Calculated properties

- cubic Ir(111) on a tetragonal AgAlSe2(101) substrate: r2SCAN+rVV10 (remark: this method failed a lab check: work of separation) interfacial work of separation 1.56 J/m^2
- Pnma CaTiO3(100) on Pnma GdAlO3(001): r2SCAN+rVV10 with HSE06 band edges (remark: 4f levels left out) VBO (film relative to the substrate) -0.215 eV, CBO (film relative to the substrate) -3.13 eV
- In0.75Al0.25As–GaSb heterointerface on AlAs0.25Sb0.75(001): HSE06 with spin–orbit coupling CBO (second layer relative to the first layer) 0.638 eV, VBO (first layer relative to the second layer) -0.744 eV, calculated energy gap of the first layer 0.756 eV, calculated energy gap of the second layer 0.650 eV
- PrIr4Ga (space group No. 191): r2SCAN mean atomic volume 17.6 Å³/atom
- rock-salt LiF(100) on a cubic SrZrO3(100) substrate, fit 3: r2SCAN+rVV10 interfacial work of separation 0.655 J/m^2, shortest distance across the interface 1.94 Å, interface dipole (ID) 0.817 eV
- MoTeS/PtTe2 vdW heterojunction: HSE06 with r2SCAN's spin-orbit shift (remark: unreliable, as it has next to no gap) calculated energy gap of the bottom layer 0.646 eV, calculated energy gap of the top layer 1.49 eV
- In0.5625Al0.0625Ga0.375As/Al0.3125Ga0.6875As0.4375Sb0.5625 on InP(001): HSE06 with spin–orbit coupling CBO (second layer relative to the first layer) 0.784 eV, VBO (first layer relative to the second layer) -0.348 eV, calculated energy gap of the first layer 0.691 eV, calculated energy gap of the second layer 1.13 eV
- film of Pt(001) on MgO(110): r2SCAN+rVV10 interfacial spacing d 2.16 Å
- fcc Ni(100) on a tetragonal ZrO2(001) substrate: r2SCAN+rVV10 (remark: this method failed a lab check: work of separation) interfacial work of separation 2.08 J/m^2
- cubic CuI(110) on a hexagonal CdS(11-20) substrate: r2SCAN+rVV10 interfacial work of separation 0.315 J/m^2, shortest distance across the interface 2.17 Å, interface dipole (ID) 0.179 eV
- hexagonal BN(0001) on hexagonal CaAgAs(10-10): r2SCAN+rVV10 with HSE06 band edges VBO (film relative to the substrate) -3.71 eV
- Fm-3m Ir(100) on P4/nmm LaCuOS(102): r2SCAN+rVV10 with HSE06 band edges (remark: this method failed a lab check: a barrier's change between two metals on one substrate) n-type Schottky barrier height 1.81 eV, p-type Schottky barrier height 1.05 eV
- rhombohedral Sr2NBr(10-14) on hexagonal BN(0001): r2SCAN+rVV10 with HSE06 band edges VBO (film relative to the substrate) 3.41 eV, CBO (film relative to the substrate) 0.771 eV
- film of TiN(001) on ZnF2(100): r2SCAN+rVV10 interfacial spacing d 1.99 Å
- film of Ca3Pt on a-HfO2: r2SCAN with HSE06 band edges (remark: a learned potential made the glass; doubtful) p-type Schottky barrier height 4.57 eV
- InAlP2(001) covered by Ru: r2SCAN interface energy 0.822 J/m^2